{"formula": "AlInNb2O8", "sg": "P2, monoclinic", "xc": "GGA-PBEsol", "remark": "doubtful", "hole mass (harmonic mean over directions) [m_e]": 1.784}
{"formula": "PbHg4Se2Te3", "sg": "I-4m2, tetragonal", "xc": "r2SCAN+rVV10", "formation energy [eV/atom]": -0.16}
{"formula": "rammelsbergite (NiAs2)", "sg": "Pnnm", "xc": "r²SCAN", "lattice constant a [Å]": 4.758, "lattice constant b [Å]": 5.771, "lattice constant c [Å]": 3.549, "density [g/cm³]": 7.106, "mean distance to the nearest neighbour [Å]": 2.347, "experimental value": "a = 4.79 Å (oP6, on the paper's own axes), density = 7.088 g/cm³ (marcasite, 298 K)"}
{"formula": "TlCdRhI6", "sg": "P312", "xc": "GGA-PBEsol", "remark": "without LO-TO splitting", "highest zone-center phonon [cm-1]": 206}
{"formula": "TaPd", "sg": "P4/nmm", "case": "-3% biaxial strain in the (001) plane", "xc": "PBEsol+SOC", "density of states within about 0.2 eV of the Fermi level [states/eV per atom]": 0.581}
{"formula": "LiTiPtGa", "sg": "F-43m", "xc": "GGA-PBEsol", "shear modulus (Hill average) [GPa]": 77.83, "Young's modulus (Hill average) [GPa]": 199.1, "elastic constant C11 [GPa]": 201.7, "elastic constant C12 [GPa]": 124.4, "elastic constant C44 [GPa]": 123.9}
{"formula": "BI3", "sg": "P63/m", "case": "at 4 GPa", "xc": "PET-OMat-S+D3(BJ) (machine-learned potential)", "remark": "without LO-TO splitting", "highest zone-center phonon [cm-1]": 697}
{"formula": "MgCd3S3Se", "sg": "Cm, monoclinic", "xc": "r²SCAN", "hole mass (harmonic mean over directions) [m_e]": 0.423}